crystal & space group & theory & result \\
\hline
C$_8$H$_{10}$K$_2$N$_2$Zn & C2/c, no. 15 & r2SCAN+rVV10 & hole mass (along c) 1.5 m_e; hole mass (normal to the bc plane) 39 m_e; hole mass (along b) 46 m_e \\
MoW$_2$TlO$_8$ & P$\bar{3}$m1, no. 164 & r2SCAN+U & hole mass (in the ab plane) 2.1 m_e \\
C$_{10}$H$_{12}$O$_8$ & P$\bar{1}$, no. 2 & r2SCAN+rVV10 & hole mass (at 5° from [011]) 5.4 m_e; hole mass (at 22° from the normal to the bc plane) 12 m_e; hole mass (at 17° from [11−1]) 29 m_e \\
RhSrLiF$_6$ & P312, no. 149 & r2SCAN & hole mass (along c) 26 m_e \\
TaU$_2$S$_6$ & P2$_1$/c, no. 14 & r2SCAN & hole mass (along b) 0.93 m_e; hole mass (at 20° from the normal to the bc plane) 4.1 m_e; hole mass (at 20° from c) 20 m_e \\
TiLiRb$_2$Br$_6$ & C2/m, no. 12 & r2SCAN+U+rVV10 & hole mass (at 3° from [101]) 2.7 m_e; hole mass (at 27° from c) 2.9 m_e; hole mass (along b) 11 m_e \\
K3PaV2S6 & C2/m & r2SCAN & hole mass (at 21° from the normal to the bc plane) 24 m_e; hole mass (across that direction) 34 m_e \\
C$_{14}$H$_{15}$BrO$_4$S & P$\bar{1}$, no. 2 & r2SCAN+rVV10 & hole mass (at 7° from a) 2.8 m_e; hole mass (at 17° from [1−10]) 19 m_e; hole mass (at 3° from the normal to the ab plane) 43 m_e \\
Sc$_2$Ba$_3$Ge$_4$O$_{14}$ & C2, no. 5 & r2SCAN & hole mass (along b) 16 m_e; hole mass (along c) 17 m_e; hole mass (normal to the bc plane) 40 m_e \\
FeLa$_2$CaO$_6$ & P$\bar{1}$, no. 2 & r2SCAN+U & hole mass (at 16° from a) 9.1 m_e; hole mass (at 14° from [1−1−1]) 14 m_e; hole mass (at 22° from [01−1]) 32 m_e \\
YBaLiBr$_6$ & P$\bar{3}$1c, no. 163 & r2SCAN+rVV10 & hole mass (in the ab plane) 11 m_e; hole mass (along c) 2.2 m_e \\
Cr$_8$FeCo$_2$CuS$_{16}$ & R3m, no. 160 & r2SCAN & hole mass (in the ab plane) 0.64 m_e; hole mass (along c) 1.2 m_e \\
EuFrBr$_3$ & Cmcm, no. 63 & r2SCAN+rVV10 & hole mass (along a) 24 m_e; hole mass (along c) 24 m_e \\
MnTl$_2$GeSe$_4$ & I$\bar{4}$2m, no. 121 & r2SCAN+rVV10 & hole mass (in the ab plane) 0.56 m_e; hole mass (along c) 4.3 m_e \\
FrRb(O2)2 & C2/m & r2SCAN & hole mass (along a) 2.9 m_e; hole mass (along b) 6.8 m_e; hole mass (normal to the ab plane) 27 m_e \\
HfSnO4 & I41md & r2SCAN & hole mass (in the ab plane) 1.8 m_e; hole mass (along c) 2.0 m_e \\
Na2ZnGeSe4 & I-4 & r2SCAN+rVV10 & hole mass (in the ab plane) 1.1 m_e; hole mass (along c) 0.38 m_e \\
C$_{11}$H$_9$F$_2$NO$_3$ & P2$_1$, no. 4 & r2SCAN+rVV10 & hole mass (along b) 13 m_e; hole mass (at 3° from the normal to the bc plane) 41 m_e; hole mass (at 3° from c) 48 m_e \\
ZnLi$_2$SiSe$_4$ & I$\bar{4}$, no. 82 & r2SCAN & hole mass (in the ab plane) 1.4 m_e; hole mass (along c) 0.84 m_e \\
CoIrF₆ & #148 & r2SCAN+U & hole mass (in the ab plane) 14 m_e; hole mass (along c) 22 m_e \\
NpAuCl$_6$ & P$\bar{1}$, no. 2 & r2SCAN+rVV10 & hole mass (at 19° from [110]) 2.7 m_e; hole mass (at 16° from b) 11 m_e; hole mass (normal to the ab plane) 49 m_e \\
Pb$_8$O$_{13}$As$_2$ & C2/m, no. 12 & r2SCAN & hole mass (along b) 2.0 m_e; hole mass (along a) 5.4 m_e \\
PtRb$_2$Cl$_4$F$_2$ & I4/mmm, no. 139 & r2SCAN+rVV10 & hole mass (in the ab plane) 2.0 m_e; hole mass (along c) 22 m_e \\
TcRb$_2$CsCl$_8$ & P2/m, no. 10 & r2SCAN+rVV10 & hole mass (along a) 0.10 m_e \\